Simulation summary

PBEsol predicts that CoRhNi4Si6 [I4/mmm] has a near-Fermi-level density of states (DOS, window half-width ≈ 0.4 eV) of 0.503 states/eV per atom.
optB86b-vdW predicts that Sr2GeO4(0 1 0) surface [Fddd] (t_film = 5.2 Å) has a CBM depth below vacuum of 2.95 eV.
HSE06 gives K2AlGaSe4 [C2] a hole effective mass (harmonic mean over directions) of 1.268 m_e and a KGaSe2–KAlSe2 mixing energy (C2/c endmembers as reference) of 1.804 meV per atom.
M05 gives ordered GaP0.375As0.625 [Cm] a calculated max. energy gap near E_F of 2.528 eV and a calculated HOMO-LUMO energy gap ΔE_HL of 2.528 eV.
r²SCAN predicts that AgCuAl3(11-20) surface [P-3m1] (t_film = 8.4 Å) has a near-Fermi-level density of states (DOS, window half-width ≈ 0.2 eV) of 0.317 states/eV per atom.
PBEsol predicts that the neutral point defect V(Pt) (next to 6 Ir and 6 Pt) in Ir4Pt5 [I4/mmm] (supercell size: 27 atoms) has a near-Fermi-level density of states (DOS, window half-width ≈ 0.4 eV) of 1.299 states/eV per atom.
HSE06 predicts that a neutral P vacancy in KH3Cu2P2O8F2 [C2/m] (36-atom cell, from the pure elements) (remark: doubtful: it includes the strain energy of another functional's geometry) has an energy of formation of 12.15 eV.
WC predicts that CaRh2Al2 [P4/mbm] has a near-Fermi-level density of states (DOS, window half-width ≈ 0.2 eV) of 0.308 states/eV per atom.
PBEsol predicts that LaRh4Ge2 [P42/mnm] (remark: without LO-TO splitting) has a highest optical phonon frequency at Γ of 259 cm-1.
DD-RSH-CAM predicts that Cu2Ga2Se3Te [C2] has a calculated max. energy gap near E_F of 1.633 eV and a calculated HOMO-LUMO energy gap ΔE_HL of 1.633 eV.
PBEsol gives a (101) thin film of BaCo2N2 (≈8-Å-thick layer with the outermost Co substituted by Cu, indices in the ordered crystal's lattice basis) a near-Fermi-level density of states (DOS, window half-width ≈ 0.2 eV) of 0.507 states/eV per atom, a degree of spin polarisation around E_F of -24.96 % and a maximum atom-resolved spin moment of 0.688 Bohr magnetons.
PBEsol predicts that a neutral Ti vacancy in TiNbC2 [P4/mmm] (32-atom cell, from the pure elements) has an energy of formation of 6.90 eV.
PBEsol gives CaZrO3(0 1 0) surface [Cmcm] (t_film = 10.3 Å) a CBM depth below vacuum of 1.29 eV.
r²SCAN predicts that SrMgAg [Pnma] has a volume per atom of 27.8 A^3/atom.
r²SCAN gives CoNi2Pd4Sb [P4/mmm] a near-Fermi-level density of states (DOS, window half-width ≈ 0.4 eV) of 0.714 states/eV per atom, a degree of spin polarisation around E_F of -55.64 % and a maximum atom-resolved spin moment of 2.265 Bohr magnetons.
optB88-vdW gives the point defect N(O) (site 7 of 8) in SiO2 [P1] (substitution level 1/16) a net μ_spin per cell of 1 Bohr magnetons and a maximum atom-resolved spin moment of 0.819 Bohr magnetons.